DFT results

According to PBE0-D3(BJ)//ωB97X-D3(BJ), dissociative electron attachment to gas-phase CH$_{2}$FBr yielding Br⁻ and CH$_{2}$F (remark: not checked against measurements) has a 0 K thermochemical limit for the reaction of -0.35 eV. According to rev-vdW-DF2, SiCl$_{2}$I* dissociation to SiCl$_{2}$* + I* over the Ru/Si-terminated CsCl-type RuSi(110) slab (remark: this method missed its lab check; the saddle has no imaginary mode on a rigid slab) has an E$_{TS}$ − E$_{IS}$, with the adsorbed reactant as initial state of 0.21 eV.